Calculated properties

Crystal & Space group & System & Theory & Remark & Maximum zone-center phonon frequency (no LO-TO splitting) [cm-1] \\
\hline
cubic Rb$_{2}$TeI$_{6}$ & - & - & PBEsol & without LO-TO splitting & 172 \\
Al$_{3}$P$_{2}$As & Imm2 & - & GFN1-xTB (tight binding) & without LO-TO splitting & 402 \\
Mg$_{2}$HgSeTe$_{2}$ & P3m1 & -1.2% equibiaxial strain in (0001) & PBE+D3(BJ) & without LO-TO splitting & 306 \\
RbSnBr3 & Pm-3m & +0.5% biaxial strain in the (111) plane & PBE & without LO-TO splitting & 39 \\